Calculated properties

## Rb3VSeTe3 [R3m]
r2SCAN results
directional harmonic mean hole mass ⟨1/m_h*⟩⁻¹: 0.837 m_0
C11: 16.38 GPa
C12: 10.35 GPa
C13: 9.21 GPa
C33: 24.66 GPa

## Fe2NiPdTe8 [C2/m]
PBEsol results
DOS within ~0.4 eV of E_F: 0.722 states/eV per atom
spin polarization near the Fermi level: -25.67 %
maximum spin magnetic moment on a single atom: 0.625 μB

## Y4Al5Zn [Amm2], +0.5% [100] uniaxial strain
HSE06 results
average volume per atom: 22 Å³/atom

## Na2PbI4 [P2/m]
HSE06 results
theoretical E_gap: 3.2 eV

## Fe3Al2Si4 [Cmcm]
LDA results
remark: doubtful: it includes the strain energy of another functional's geometry
heat of formation: -0.6 eV/atom

## Cu2Ag7 [P-31m]
r2SCAN results
a-axis length: 4.922 angstrom
c: 6.902 angstrom
crystal density: 10.12 g cm⁻³
mean nearest-neighbour (NN) spacing: 2.771 angstrom
shortest Ag–neighbor distance in the first coordination shell: 2.768 angstrom
longest Ag–X distance (X = first-shell neighbor): 2.942 angstrom

## Rh4NiPt5 [P3m1]
PET-OMat-S (machine-learned potential) results
C44: 21.99 GPa
Poisson's ratio (Voigt–Reuss–Hill average): 0.398
longitudinal sound speed in the polycrystalline material: 4.252 km s⁻¹
isotropic aggregate V_S: 1.749 km s⁻¹
Debye temperature from elastic constants: 240.6 K

## C16H16N2S4 [P-1]
rVV10 results
remark: doubtful
directional harmonic mean hole mass ⟨1/m_h*⟩⁻¹: 6.715 m_0

## VAu6Zn [P4/mmm]
PBEsol results
net spin moment: 0.0 μB per atom

## Mg3Y2LuN3O3 [C2/m]
r2SCAN results
mean distance between the yttrium site and the 6 closest atoms: 2.325 angstrom

## CsCd4Bi3 [P4/mmm]
r2SCAN results
crystal density: 7.320 g cm⁻³
mean nearest-neighbour (NN) spacing: 3.121 angstrom
a-axis length: 4.853 angstrom
mean distance between the cesium site and the 20 closest atoms: 4.438 angstrom

## Zr4Co3NiSi4 [I-42m], biaxially strained by +1.5% in the (001) plane
PBEsol results
remark: doubtful: the smearing may have much effect on the result
net spin moment: 0.2 μB per atom

## Ca4GaTaO8 [Cmmm]
MACE-MPA-0 (machine-learned potential) results
heat of formation: -2.9 eV/atom

## ZrPdGe [P63mc]
PET-OMAD-S (machine-learned potential) results
average volume per atom: 17 Å³/atom

## Ti4CoRh [P4/mmm]
PBEsol results
C33: 241.6 GPa
C44: 86.14 GPa
Poisson's ratio (Voigt–Reuss–Hill average): 0.299
longitudinal sound speed in the polycrystalline material: 6.326 km s⁻¹
isotropic aggregate V_S: 3.385 km s⁻¹
Debye temperature from elastic constants: 464.2 K

## NaCa2GaO4 [I-42m]
HSE12 results
theoretical E_gap: 5.1 eV